Calculated properties

[HSE06] Cs2NaSb3Sn3 (P3m1): calculated band-gap energy = 0.63 eV